Simulation summary

Crystal & Case & Method & Remark & Result \\
\hline
Si0.5Ge0.5(100)-(2×1), with one F on each dimer atom & etch step H(g) → H (on the site's neighbour Ge), with the surface's Ge-Ge parted (the first reaction of H• near the Si-Ge back bond of (*Ge)(*GeF)(*Si)SiF), near the site: one Ge that starts bonded to Si at 2.39, Ge at 2.44, Ge at 2.44 and Ge at 2.45 Å, 1.22 nm² cell & HSE06-D3(BJ)//r2SCAN+rVV10 & not checked against measurements; one random arrangement of the alloy & reaction energy from separated reactants to product -0.97 eV \\
pristine GaP(110) surface & etch step (*P)2(*PH)GaBr → the surface without it + GaBr(g) (GaBr leaving; once the site has reacted with 1 HBr), 1.25 nm² cell & RPBE//r2SCAN+rVV10 & not checked against measurements & reaction energy with the separated products as the final state 1.89 eV; ΔE$_{des}$ of the gaseous product 0.55 eV \\
fluorinated monoclinic ZrO$_{2}$(-111) surface at a F coverage of 18.0 nm⁻² & ligand transfer F* + SiHCl(CH3)2 → H* + SiFCl(CH3)2, which hands H to a top Zr atom (originally bonded to 5 F and 3 O), 1.33 nm² cell & RPBE//r2SCAN+rVV10 & not checked against measurements; the product has a lower form; the starting site has a lower form; the surface is metastable, as it has a lower form & ΔE$_{r}$ from isolated reactants to desorbed products 0.78 eV; ΔE$_{des}$ of the gaseous product -0.27 eV \\
Si(110) with a monolayer of H (one on each outermost Si atom) & etch step (*Si)SiF3 + HCl(g) → *SiH + SiClF3(g) (HCl breaking the last Si-Si back bond; once the site has reacted with 2 HF), 1.25 nm² cell & rev-vdW-DF2//r2SCAN+rVV10 & not checked against measurements; may include the relief of strain in an etched pit & relative energy of the separated products (separated reactants = 0) -1.94 eV; reaction energy ΔE$_{r}$ (free reactants to adsorbed products, desorption excluded) -2.21 eV; desorption energy E$_{des}$ of the volatile product 0.27 eV \\
elementary step Mo(PF$_{3}$)$_{6}$* → Mo(PF$_{3}$)$_{5}$* + PF$_{3}$* on Mo(110) at an N precoverage of 4.6 nm⁻² & 1.75 nm² cell & rev-vdW-DF2 & this method puts whole depositions too far uphill; the layer rearranges into a higher form than its reference, and a lower one may exist; an adsorbed state may be short-lived; the search may have missed a lower arrangement of the layer & surface reaction energy ΔE, each adsorbate in its own cell -2.07 eV \\
the reaction CH3* → CH2* + H* on Al-terminated γ-TiAl(110) precovered with 10.2 CH3 per nm² & 1.37 nm² cell & RPBE//rev-vdW-DF2 & not checked against measurements; the surface itself rearranges; the layer rearranges into a lower form than its reference; the layer has a lower arrangement that the search missed; may include a further rebuilding of the surface & surface reaction energy ΔE, each adsorbate in its own cell -0.74 eV \\
α-cristobalite SiO2(101) with 4.9 single silanols per nm² & reaction O-H* + O-SiH2(NEt2)* → (O)2SiH2* + HNEt2 (later ligand exchange; following O-H* + SiH2(NEt2)2 → O-SiH2(NEt2)* + HNEt2; the grafted Si is bonded to one O of the surface), 1.63 nm² cell & rev-vdW-DF2//r2SCAN+rVV10 & not checked against measurements & energy of reaction including desorption of the gaseous product 0.27 eV; reaction energy to the bound products, pre-desorption 0.04 eV; volatile by-product desorption energy 0.24 eV \\
the reaction N2H4* + I* → NH2NH* + HI* on N-terminated ε-TaN(10-11) & - & RPBE//rev-vdW-DF2 & not checked against measurements & surface reaction energy ΔE, each adsorbate in its own cell 1.16 eV \\
amorphous CaMgSi2O6 & reaction Si-O + NH3 → Si-NH2 + H-O of one molecule with one Si-O bond, lowest found in a search over such bonds & PBE0-D3(BJ) on r2SCAN+rVV10 geometries & the same calculation in r2SCAN+rVV10 missed its lab check on reaction energies; a learned potential made the glass; the search is unsure in glasses with a metal & ΔE$_{rxn}$ (vs. free molecule + empty glass, negative = favourable) -0.13 eV \\
bond-breaking step that turns adsorbed SiI$_{3}$N(CH$_{3}$)$_{2}$ into adsorbed SiI$_{2}$N(CH$_{3}$)$_{2}$ plus iodine adatom on Si/Ti-terminated Ti$_{5}$Si$_{3}$(0001) & - & rev-vdW-DF2 & not checked against measurements; the program warned about an electronic state & surface reaction energy ΔE, each adsorbate in its own cell -3.91 eV \\
loss of one H from SiHOC(CF$_{3}$)(CHC(CF$_{3}$)(O))* to form SiOC(CF$_{3}$)(CHC(CF$_{3}$)(O))* and H* on copper (111) & - & rev-vdW-DF2 & not checked against measurements & surface reaction energy ΔE, each adsorbate in its own cell 0.23 eV \\
otherwise clean germanium (001)-(2×1) surface & reaction NH* → N* + H* (decomposition of an adsorbed fragment; the group's H moves to a surface Ge atom that is two bonds from its site) bridging the two atoms of one dimer (Ge and Ge), 2.56 nm² cell & HSE06-D3(BJ)//r2SCAN+rVV10 & not checked against measurements; a state with two lone dangling bonds may have a lower, spin-polarized form; other bonds change too; the surface rearranged as it relaxed & net energy change on reaction, ΔE 0.74 eV \\
splitting of NH$_{2}$NH* into co-products NH$_{2}$* and NH* on the (100) face of iridium & - & RPBE//rev-vdW-DF2 & not checked against measurements & surface reaction energy ΔE, each adsorbate in its own cell -1.50 eV \\
NiCl$_{2}$* → NiCl* + Cl* on the Al-terminated NiAl(100) surface & - & r2SCAN+rVV10//rev-vdW-DF2 & this method puts whole depositions too far uphill & surface reaction energy ΔE, each adsorbate in its own cell -0.08 eV \\
hydrogen-passivated germanium (001) surface with 2×1 periodicity & reaction CH3(g) + H* → CH4(g) (abstraction by a radical) at a surface Sn atom next to Ge, 2.56 nm² cell & RPBE//r2SCAN+rVV10 & not checked against measurements & reaction energy after desorption of the gaseous product, relative to the separated reactants -2.04 eV; E(adsorbed products) − E(separated reactants), before desorption -1.92 eV; energy of desorption of the gaseous product -0.12 eV \\
As$_{2}$Se$_{3}$ (amorphous) & reaction As-As + HCl → As-Cl + H-As of one molecule with one As-As bond, at one 2.5 Å bond picked as typical, with the attacked As bonded to 2 Se and 1 As, and the leaving As to 2 Se and 1 As at angles of 89° and 101° to the bond & PBE0-D3(BJ) on r2SCAN+rVV10 geometries & the same calculation in r2SCAN+rVV10 missed its lab check on reaction energies; a learned potential made the glass & ΔE$_{rxn}$ (vs. free molecule + empty glass, negative = favourable) 0.27 eV \\